Simulation summary

At the HSE06 level, lead substituting for magnesium in MgO (space group Fm-3m) (charge state +2) shows a direction-independent on-site spring constant k of lead of 29.6 eV/Å².